Computed values

Ru2GaB in C2/c was studied in r2SCAN meta-GGA, where its cell length a equals 2.952 Å, its b lattice parameter equals 10.75 Å and its c-axis length equals 5.954 Å.